First-principles data

compound  case  functional  remark  binding energy E_b of the carbon 1s level with respect to the vacuum level of the surface without adsorbates (calibrated to one measured line) [eV]
amorphous HfO2 surface at a coverage of 6.7 OH per nm²  C atom (bonded to 3 H and N; one of 8 alike) of intact adsorbed Zr(NMe2)4, coverage 0.84 per nm²  HSE06 ΔSCF on r²SCAN+rVV10 geometries  its lab check passed, but had no case like this; one small patch, and a learned potential made the glass; at best metastable, as a reacted form is lower; a bond of the surface opens  290.40
hydroxylated α-cristobalite SiO2(101) (single silanols, 4.9 OH/nm²)  C atom (in C4H12N2Si; bonded to 2 H and N) of the adsorbed product of the step O-SiH(NMe2)2* + H → O-SiH(NMe2)(NMeCH2)* + H2 (earlier: SiH(NMe2)3 binds at O-H and loses NMe2 as HNMe2), coverage 0.61 per nm²  PBEsol ΔSCF on r²SCAN+rVV10 geometries  its lab check passed, but had no case like this; the product may have lower forms; about the mean of a spin-split line  290.47